BN (space group F4̄3m), Co dopant on a B site, charge -1, spin 3/2, about Td symmetry, nucleus: N with 3 B at 1.50 Å and 1 Co at 1.82 Å, 1.82 Å from the atom with the most spin, mean of 4 alike
functional: DFT-HSE06
isotropic ¹⁴N hyperfine coupling a: 1.74 MHz
axial ¹⁴N hyperfine coupling b (A∥ = a + 2b): 1.59 MHz
quadrupole coupling eQVzz/h of ¹⁴N: -2.18 MHz
field-gradient asymmetry η: 0.00
net spin on the atom (in its Voronoi cell): 0.084 electrons
net s spin on the atom (in its PAW sphere): 0.002 electrons

wurtzite AlN (space group P63mc), Ru on Al's site, charge -1, spin 1, about C3v symmetry, nucleus: N with 3 Al at 1.86 Å and 1 Ru at 2.13 Å, 2.13 Å from the atom with the most spin
functional: r²SCAN on HSE06 geometries
remark: the ground state is unsure; in a test radical the isotropic part was over 25% off the all-electron value
isotropic ¹⁴N hyperfine coupling a: -1.05 MHz
axial ¹⁴N hyperfine coupling b (A∥ = a + 2b): -0.79 MHz

baddeleyite (O₂Zr), Sc-N pair (Sc_Zr–N_O), charge +1, spin 1/2, on the O site with 3 Zr at a mean 2.09 Å, about C1 symmetry, nucleus: N with 1 O at 1.38 Å, 1 Sc at 2.13 Å and 1 Zr at 2.25 Å, part of the defect and with the most spin
functional: DD-PBE0 on HSE06 geometries
isotropic ¹⁴N hyperfine coupling a: 29.5 MHz
axial ¹⁴N hyperfine coupling b (A∥ = a + 2b): 39.6 MHz
quadrupole coupling eQVzz/h of ¹⁴N: -7.17 MHz
net spin on the atom (in its Voronoi cell): 0.777 electrons

wurtzite GaN (space group P6₃mc), F-Li pair (Fᵢ–Li_Ga), charge -2, spin 1/2, about Cs symmetry, nucleus: N with 4 Ga at 1.93 to 1.97 Å, 2.76 Å from the atom with the most spin
functional: r²SCAN on HSE06 geometries
remark: in a test radical the isotropic part was over 25% off the all-electron value
isotropic ¹⁴N hyperfine coupling a: 14.7 MHz
axial ¹⁴N hyperfine coupling b (A∥ = a + 2b): 3.93 MHz

β-N₄Si₃, Ag dopant on a Si site, charge -2, spin 1/2, about Cs symmetry, nucleus: N with 2 Si at 1.65 Å and 1 Ag at 2.05 Å, 2.05 Å from the atom with the most spin
functional: PBEsol on HSE06 geometries
isotropic ¹⁴N hyperfine coupling a: 16.6 MHz
axial ¹⁴N hyperfine coupling b (A∥ = a + 2b): 4.95 MHz
quadrupole coupling eQVzz/h of ¹⁴N: -1.86 MHz
net spin on the atom (in its Voronoi cell): 0.105 electrons

C (space group Fd3̄m), N-B pair (N_C–B_C), charge -1, spin 1/2, about Cs symmetry, nucleus: N with 2 C at 1.45 Å and 1 B at 1.52 Å, part of the defect, 2.0 Å from the atom with the most spin
functional: DD-PBE0 on HSE06 geometries
isotropic ¹⁴N hyperfine coupling a: 92.4 MHz
axial ¹⁴N hyperfine coupling b (A∥ = a + 2b): 12.0 MHz
quadrupole coupling eQVzz/h of ¹⁴N: -4.06 MHz
net spin on the atom (in its Voronoi cell): 0.210 electrons

N₂OSi₂ (space group Cmc2₁), P-P pair (P_Si–P_Si), charge +1, spin 1/2, about C1 symmetry, nucleus: N with 1 P at 1.67 Å and 2 Si at 1.75 Å, 1.67 Å from the atom with the most spin
functional: DFT-HSE06
remark: this charge is never the stable one
isotropic ¹⁴N hyperfine coupling a: 29.3 MHz
axial ¹⁴N hyperfine coupling b (A∥ = a + 2b): 3.53 MHz
quadrupole coupling eQVzz/h of ¹⁴N: -2.92 MHz
field-gradient asymmetry η: 0.62
net spin on the atom (in its Voronoi cell): 0.069 electrons
net s spin on the atom (in its PAW sphere): 0.010 electrons